First-principles data

At the DFT (PBE) level, InGaAl₄N₆ in Cm (remark: doubtful: it includes the strain energy of another functional's geometry) shows an energy relative to the composition-weighted average of GaAl₂N₃ and InAl₂N₃ in their Cm forms of 14.57 meV/atom.